DFT (r2SCAN) gives a (10-10)-oriented surface of 2H-AlP (13.5 Å film) an IP of 5.9 eV.
rev-vdW-DF2 predicts that a neutral tungsten vacancy (site 1 of 3) in ordered W<sub>0.75</sub>Mo<sub>0.25</sub>Te<sub>2</sub> (space group Pmm2) (24-atom cell, from the pure elements) has a defect formation enthalpy ΔH<sub>f</sub> of 2.4 eV.
r²SCAN+D3(BJ) predicts that As substituting for Se (next to 3 Ti) in TiMoS2Se2 (space group P3m1) (1 in 8) has a D(E) averaged from about 0.4 eV below to about 0.4 eV above E<sub>F</sub> of 0.273 states/eV per atom.
DFT (r2SCAN) predicts that a neutral antimony antisite on the tellurium site (site 3 of 9) in a sheet of Bi<sub>2</sub>Sb<sub>4</sub>Te<sub>9</sub> (30-atom cell) has an out-of-plane distance between the outermost atoms of 7.494 Å, a mean outward displacement of first-shell atoms from the defect site of -0.073 Å and a largest displacement magnitude among host-lattice atoms of 0.125 Å.